First-principles data

## cubic VHf3N (Pm-3m)
TM results
formation energy from the elements: -0.67 eV/atom